{"formula": "MnNi5", "sg": "Cmmm", "case": "(010) surface, 10.5 Å film", "xc": "HSEsol", "remark": "doubtful", "work function [eV]": 4.5}
{"formula": "LaIrAl3", "case": "(100) film, about 9 Å thick, with Ge for the outermost Al", "xc": "rev-vdW-DF2", "work function [eV]": 4.1}
{"formula": "Pd5ZrCa4", "case": "(110)-oriented film, ~10 Å thick ({110} of the parent cubic lattice), outermost Ca replaced by Cd", "xc": "SG4", "work function [eV]": 4.1}
{"formula": "Ni2PtRu", "sg": "P4/mmm", "case": "(110) face, 11.2 Å slab", "xc": "mBEEF", "work function [eV]": 5.2}
{"formula": "Pd2Sr3Ge4", "case": "(110)-oriented film, film thickness ~8 Å, plane indexed on the ordered lattice, Pt replacing the outermost Pd atoms", "xc": "vdW-DF3-opt2", "work function [eV]": 3.7}
{"formula": "PdTiP", "sg": "Pnma", "case": "(001) face, 10.9 Å slab", "xc": "PBEsol", "work function [eV]": 3.9}
{"formula": "Ru3Cu2O8", "sg": "C2/m", "case": "(100) face, 9.4 Å slab", "xc": "PBEsol", "remark": "doubtful", "work function [eV]": 5.4}
{"formula": "Zn4AgAu3", "sg": "R-3m", "case": "(11-20) face, 4.4 Å slab", "xc": "HSE06", "work function [eV]": 4.5}
{"formula": "BiGa2In6", "sg": "C2/m", "case": "(010) face, 7.0 Å slab", "xc": "HSE06", "work function [eV]": 3.9}
{"formula": "ReMo2S4Se2", "sg": "Cm", "case": "2D form, 2-layer slab", "xc": "r²SCAN+D3(BJ)", "work function [eV]": 4.2}
{"formula": "Ga2PtLa", "sg": "Cmcm", "case": "(001) face, 8.6 Å slab", "xc": "PBEsol", "work function [eV]": 3.9}
{"formula": "NiZrGe", "sg": "P6_3mc", "case": "(11-20) face, 8.1 Å slab", "xc": "r²SCAN+rVV10", "work function [eV]": 4.2}
{"formula": "Ru3Co2Ni2", "sg": "Cm", "case": "(010) surface, 6.4 Å film", "xc": "BEEF-vdW", "work function [eV]": 4.8}
{"formula": "ZnRh5", "case": "(101)-oriented film, ~10 Å slab cut parallel to the {331} planes of the cubic parent structure", "xc": "PBEsol", "work function [eV]": 4.7}
{"formula": "Y5Ag", "sg": "P4/mmm", "case": "(110) surface, 10.0 Å film", "xc": "WC", "work function [eV]": 2.9}
{"formula": "ZnPdZrMg", "sg": "F-43m", "case": "(110) face, 18.3 Å slab", "xc": "WC", "work function [eV]": 3.4}
{"formula": "MgLa2N2", "sg": "I4/mmm", "case": "(110) surface, 10.6 Å film", "xc": "HISS+SOC", "work function [eV]": 2.2}
{"formula": "Ni2PtCo3", "case": "(100)-oriented film, film thickness ~11 Å, plane indexed on the ordered lattice, Cu replacing the outermost Ni atoms", "xc": "PBEsol", "work function [eV]": 4.5}
{"formula": "Sn2In3Mg", "case": "(010)-oriented film, film thickness ~14 Å, plane indexed on the ordered lattice, Ga replacing the outermost Sn atoms", "xc": "HSE06", "work function [eV]": 4.1}
{"formula": "AgCa2", "sg": "I4/mmm", "case": "(100) face, 7.3 Å slab", "xc": "HSE06", "work function [eV]": 2.9}
{"formula": "Ag2Au8Cr", "sg": "P-1", "case": "(100) face, 9.8 Å slab", "xc": "rMS-RPBEl", "remark": "not the ground state", "work function [eV]": 4.7}
{"formula": "InNiPtHf", "case": "(110)-oriented film, thickness ~9 Å, Cd replacing the outermost In atoms", "xc": "PBEsol", "work function [eV]": 4.3}
{"formula": "Mo3Ta2S5Se5", "sg": "Cm", "case": "2D form, 2-layer slab", "xc": "r²SCAN+D3(BJ)", "remark": "doubtful", "work function [eV]": 5.7}
{"formula": "La3CoBi", "sg": "I4/mcm", "case": "(100) surface, 3.7 Å film", "xc": "PBEsol", "work function [eV]": 2.2}